Be (P63/mmc), slip by 1/3[1-100] on (0001)
functional: RPBE on r2SCAN geometries
remark: not checked against measurements
unstable stacking-fault energy, relaxed only along the normal: 804 mJ/m²
GSFE at full slip (normal relaxation only): 502 mJ/m²

Hf (P63/mmc, No. 194), 1/3[-12-10](10-11) slip
functional: RPBE on r2SCAN geometries
remark: not checked against measurements
unstable stacking-fault energy, relaxed only along the normal: 811 mJ/m²

Ge (Fd-3m, No. 227), 1/2[1-10](111) slip, shuffle set, p = 10×10²⁰ cm⁻³
functional: r²SCAN
remark: not checked against measurements
γ_us (normal and lateral relaxation): 1449 mJ/m²
position of the unstable stacking fault as a fraction of the slip vector (normal and lateral relaxation): 0.5

TiAl3 (I4/mmm), slip by 1/2[11-1] on (112), between atomic planes 2.29 Å apart
functional: LDA on r2SCAN geometries
remark: not checked against measurements
unstable stacking-fault energy, relaxed only along the normal: 1550 mJ/m²

C1 Si1 (F-43m, No. 216), 1/6[11-2](111) slip, glide-set slip next to an existing ISF, twinning path
functional: PBEsol on r2SCAN geometries
remark: not checked against measurements
unstable stacking fault energy γ_usf relative to the perfect crystal, relaxed only along the fault normal: 2895 mJ/m²
γ at the end point of the slip curve, zero at the perfect crystal, atoms relaxed only perpendicular to the slip plane: -24.1 mJ/m²

Co1 Si2 (Fm-3m, No. 225), slip on (001) with slip vector [100], slip between atomic layers 1.29 Å apart, 3% compression along the plane normal, energies as enthalpies at fixed normal stress
functional: LDA on r2SCAN geometries
remark: not checked against measurements
γ_us (normal and lateral relaxation): 2202 mJ/m²

Se1 Zn1 (F-43m, No. 216), 1/2[1-10](111) slip, shuffle set, p = 2×10²⁰ cm⁻³
functional: HSE06 on r2SCAN geometries
remark: not checked against measurements
unstable stacking-fault energy, relaxed only along the normal: 830 mJ/m²

BeO (P63mc), slip by 1/3[-12-10] on (10-10), between atomic planes 0.78 Å apart, between its closer planes
functional: PBEsol on r2SCAN geometries
remark: not checked against measurements
unstable stacking-fault energy, relaxed only along the normal: 2909 mJ/m²

Cu1 Pd1 (Pm-3m, No. 221), slip on (110) with slip vector [001]
functional: PBEsol on r2SCAN geometries
remark: not checked against measurements
unstable stacking-fault energy, relaxed only along the normal: 1067 mJ/m²

B1 N1 (F-43m, No. 216), 1/2[1-10](110) slip
functional: HSE06 on r2SCAN geometries
remark: not checked against measurements
unstable stacking-fault energy, relaxed only along the normal: 8646 mJ/m²

Re (P63/mmc), slip by 1/3[-12-10] on (10-10), under 3% tensile strain along the plane's normal, counting the work against that constant stress
functional: r²SCAN
remark: not checked against measurements
unstable stacking-fault energy, relaxed only along the normal: 637 mJ/m²
fractional slip displacement at the energy maximum, relaxed only along the plane normal: 0.3
maximum restoring stress, relaxation along the plane normal only: 12.97 GPa

Ti (P63/mmc, No. 194), 1/3[-12-10](10-10) slip, 2% biaxial compressive strain in the plane
functional: LDA on r2SCAN geometries
remark: not checked against measurements; the true top may lie between two points
unstable stacking-fault energy, relaxed only along the normal: 121 mJ/m²

C1 Mo1 (P-6m2, No. 187), 1/3[2-1-10](01-10) slip
functional: r²SCAN
remark: not checked against measurements
unstable stacking-fault energy, relaxed only along the normal: 4202 mJ/m²
fractional slip displacement at the energy maximum, relaxed only along the plane normal: 0.5
maximum restoring stress, relaxation along the plane normal only: 45.07 GPa

B2 Zr1 (P6/mmm, No. 191), 1/3[2-1-10](01-11) slip, slip between atomic layers separated by 1.45 Å
functional: RPBE on r2SCAN geometries
remark: not checked against measurements
γ_us (normal and lateral relaxation): 2834 mJ/m²

Al1 Ni1 (Pm-3m, No. 221), 1/2[1-11](110) slip, 3% tensile strain normal to the plane, including the work done against the constant normal stress
functional: LDA on r2SCAN geometries
remark: not checked against measurements; the energy rises all the way to the end
γ_us (normal and lateral relaxation): 706 mJ/m²

AlSb (F-43m), slip by 1/2[1-10] on (111), in the shuffle set, with 2×10²⁰ free holes per cm³
functional: PBEsol on r2SCAN geometries
remark: not checked against measurements
γ_us (normal and lateral relaxation): 726 mJ/m²

WSi2 (I4/mmm), slip by 1/2[1-11] on (110), between atomic planes 2.20 Å apart, under 3% compressive strain along the plane's normal, counting the work against that constant stress
functional: LDA on r2SCAN geometries
remark: not checked against measurements
γ_us (normal and lateral relaxation): 2261 mJ/m²

Al1 As1 (F-43m, No. 216), 1/2[1-10](111) slip, shuffle set, p = 2×10²⁰ cm⁻³
functional: LDA on r2SCAN geometries
remark: not checked against measurements
unstable stacking-fault energy, relaxed only along the normal: 1049 mJ/m²

Ir1 Si1 (Pnma, No. 62), slip on (010) with slip vector [100], interplanar spacing at the slip plane 1.63 Å, lattice parameters b < a < c
functional: r²SCAN
remark: not checked against measurements
unstable stacking-fault energy, relaxed only along the normal: 1642 mJ/m²
fractional slip displacement at the energy maximum, relaxed only along the plane normal: 0.38
maximum restoring stress, relaxation along the plane normal only: 17.75 GPa

V (Im-3m), slip by 1/2[1-11] on (110)
functional: RPBE on r2SCAN geometries
remark: not checked against measurements
unstable stacking-fault energy, relaxed only along the normal: 669 mJ/m²

AlP (F-43m), slip by 1/6[11-2] on (111), in the glide set, beside an intrinsic fault, as in twinning
functional: LDA on r2SCAN geometries
remark: not checked against measurements
unstable stacking fault energy γ_usf relative to the perfect crystal, relaxed only along the fault normal: 1470 mJ/m²
γ at the end point of the slip curve, zero at the perfect crystal, atoms relaxed only perpendicular to the slip plane: 8.1 mJ/m²

NiSi2 (Fm-3m), slip by [100] on (001), between atomic planes 1.31 Å apart, under 3% compressive strain along the plane's normal, counting the work against that constant stress
functional: PBEsol on r2SCAN geometries
remark: not checked against measurements
γ_us (normal and lateral relaxation): 1580 mJ/m²

Mo1 Si2 (I4/mmm, No. 139), 1/2[1-11](110) slip, slip between atomic layers separated by 2.26 Å
functional: LDA on r2SCAN geometries
remark: not checked against measurements
γ_us (normal and lateral relaxation): 2118 mJ/m²

S1 Zn1 (F-43m, No. 216), 1/2[1-10](111) slip, shuffle set, n = 2×10²⁰ cm⁻³
functional: HSE06 on r2SCAN geometries
remark: not checked against measurements
unstable stacking-fault energy, relaxed only along the normal: 939 mJ/m²